Calculated properties

| Crystal | System | Method | Remark | Result |
|---|---|---|---|---|
| isolated neutral S–Rb diatomic system | zero of energy at infinitely separated atoms, lowest electronic state obtained | scalar-relativistic Hartree-Fock | not checked against measurements | interaction energy (0.5 Å apart) 1184.6 eV; interaction energy (0.6 Å apart) 669.2 eV; interaction energy (0.7 Å apart) 415.0 eV; interaction energy (0.8 Å apart) 275.1 eV; interaction energy (0.9 Å apart) 187.1 eV; interaction energy (1 Å apart) 126.9 eV |
| isolated neutral C–Ba diatomic system | zero of energy at infinitely separated atoms, lowest electronic state obtained | scalar-relativistic Hartree-Fock | not checked against measurements | interaction energy (1 Å apart) 67.95 eV; interaction energy (1.1 Å apart) 42.85 eV; interaction energy (1.2 Å apart) 26.84 eV; interaction energy (1.3 Å apart) 16.87 eV; interaction energy (1.4 Å apart) 10.71 eV; interaction energy (1.5 Å apart) 6.877 eV |